First-principles data

## Bi2SnSe4 in R3m
r²SCAN+rVV10 results
V/N: 28.8 Å^3/atom

## Sc4TaRu5 in P4/mmm
r2SCAN results
shear modulus of elasticity: 77 GPa
Young's modulus: 202 GPa